| Crystal | Symmetry | Method | Remark | Heat of formation [eV/atom] |
|---|---|---|---|---|
| Cu₃NiTi₄ | Pmm2 | r2SCAN-L | doubtful: it includes the strain energy of another functional's geometry | -0.19 |
| Zn₂NiSc₃ | P4/mmm | MACE-MPA-0 (machine-learned potential) | - | -0.43 |
| Ga3NPSb | Cm | HSE06 hybrid DFT | doubtful: it includes the strain energy of another functional's geometry | -0.17 |
| BiInSb2Se6 | Cm | r2SCAN+D3(BJ) | - | -0.41 |
| Si₃C₂Ge | Cm | r2SCAN meta-GGA | - | 0.30 |
| Pd₂Pt₂MoCr | Pmm2 | DFT (PBEsol) | - | -0.19 |
| MoLi₂NaO₃F₃ | R3 | DFT-LDA | - | -2.83 |
| Cd₂MgTe₂Se | P1 | HSE06 hybrid DFT | - | -0.80 |